First-principles data

Crystal & Symmetry & System & Functional & Length of the most stretched Ga–As bond at 12.5% tensile strain [Å] & Length of the most stretched Ga–As bond at 15% tensile strain [Å] & Length of the most stretched Ga–As bond at 17.5% tensile strain [Å] & Length of the most stretched Ga–As bond at 20% tensile strain [Å] & Length of the most stretched Ga–As bond at 22.5% tensile strain [Å] & Length of the most stretched Ga–As bond at 25% tensile strain [Å] \\
\hline
GaAs (gallium arsenide) & F-43m & under [110] uniaxial tensile stress & DFT-r2SCAN & 2.584 & 2.613 & 2.643 & 2.674 & 2.705 & 2.730 \\